Calculated properties

shorted metal-ferroelectric-metal structure of Pca2_1 Hf0.5Zr0.5O2(111) with Ru(0001) as top and bottom electrodes, 6 cation planes thick, ordered alloy, hcp Ru strained to fit the film, abrupt single-domain model, polarization counted from cubic fluorite, with Hf in place of all the outermost cations at its top interface, polarized away from the top interface / r2SCAN+rVV10 (remark: not checked against measurements) / P_z(film center)/P_z(bulk) 111 %
shorted capacitor of polar (Pca21) Hf0.5Zr0.5O2 (001) on Ti-ended TiN(111) and under Nb-ended NbN(111), 8 cation planes thick, ordered alloy, rock-salt TiN and rock-salt NbN strained to fit the film, abrupt single-domain model, polarization counted from cubic fluorite, polarized toward the top interface / r2SCAN+rVV10 (remark: not checked against measurements; an electrode reconstructed) / P_z(film center)/P_z(bulk) 90 %
short-circuited W(110)/wurtzite Al0.67Sc0.33N(0001)/W(110) capacitor, 8 cation planes thick, ordered alloy with zigzag chains of the rarer cation, bcc W strained to fit the film, abrupt single-domain model, with 1/3 N removed for each outermost cation at its top interface, polarized toward the top interface / r2SCAN+rVV10 (remark: not checked against measurements) / P_z(film center)/P_z(bulk) 101 %